HSE06 gives Ga<sub>3</sub>P<sub>2</sub>Bi (space group P3m1, No. 156) a density of states within about 0.2 eV of the Fermi level of 0.041 states/eV per atom.
mBEEF gives Heusler SnCuRh<sub>2</sub> a density of states within about 0.2 eV of the Fermi level of 0.383 states/eV per atom and a mean Fermi velocity of 5.476 10⁵ m/s.
r²SCAN+SOC predicts that Al<sub>3</sub>CuRu<sub>2</sub> (space group Cmmm, No. 65) (pressure: 5 GPa) has a density of states within about 0.2 eV of the Fermi level of 0.288 states/eV per atom.
LDA predicts that SnAlBa (space group P-6m2, No. 187) has a density of states within about 0.2 eV of the Fermi level of 0.521 states/eV per atom and a mean Fermi velocity of 4.784 10⁵ m/s.
r2SCAN predicts that Y4Al2O (space group I4/mmm) (on the lattice of Y4In2O) (remark: doubtful: the average over energy may be far from the value at the Fermi level itself, and can even change the other way) has a density of states within about 0.2 eV of the Fermi level of 0.395 states/eV per atom.
PBEsol gives Zr2TiCu (space group P4/mmm) a density of states within about 0.2 eV of the Fermi level of 0.784 states/eV per atom and a mean Fermi velocity of 3.046 10⁵ m/s.
HISS+SOC predicts that Al<sub>4</sub>Ta (space group I4/m, No. 87) has a density of states within about 0.2 eV of the Fermi level of 0.400 states/eV per atom.
r2SCAN gives NiPtCo<sub>2</sub>Mo<sub>2</sub> (space group P4/mmm, No. 123) a density of states within about 0.2 eV of the Fermi level of 0.839 states/eV per atom.
SCAN+rVV10 predicts that MoV<sub>2</sub>Nb (space group F-43m, No. 216) has a density of states within about 0.2 eV of the Fermi level of 1.302 states/eV per atom and a mean Fermi velocity of 4.310 10⁵ m/s.
LDA predicts that RhTa (space group P4/mmm, No. 123) (lattice fixed to that of VRh) has a density of states within about 0.2 eV of the Fermi level of 0.598 states/eV per atom and a mean Fermi velocity of 7.799 10⁵ m/s.
SG4 predicts that LiAu (space group P2<sub>1</sub>3, No. 198) has a density of states within about 0.2 eV of the Fermi level of 0.239 states/eV per atom.
LDA predicts that β-MoB (space group Cmcm) (+1% biaxial strain in the (010) plane) has a density of states within about 0.2 eV of the Fermi level of 0.442 states/eV per atom, a mean Fermi velocity of 5.897 10⁵ m/s, an energy relative to the unstrained cell of 3.625 meV/atom and a mean in-plane stress, positive in tension of 5.863 GPa.
PBEsol predicts that Ti2CSi (space group P63/mmc) (+1.5% biaxial strain in the (0001) plane, other dimensions held) has a density of states within about 0.2 eV of the Fermi level of 0.389 states/eV per atom, an energy relative to the unstrained cell of 7.106 meV/atom and a mean in-plane stress, positive in tension of 5.744 GPa.
r2SCAN predicts that AlRh<sub>3</sub> (space group P6<sub>3</sub>/mmc, No. 194) has a density of states within about 0.2 eV of the Fermi level of 0.693 states/eV per atom.
r2SCAN gives Mg<sub>2</sub>PdY<sub>3</sub> (space group P4/mmm, No. 123) a density of states within about 0.2 eV of the Fermi level of 0.831 states/eV per atom.
HSE06 gives CoCu8 (space group I4/mmm) (on the lattice of CoNi8) a density of states within about 0.2 eV of the Fermi level of 0.228 states/eV per atom, a spin polarisation near the Fermi level of -3.63 % and a largest spin moment on one atom of 1.958 μB.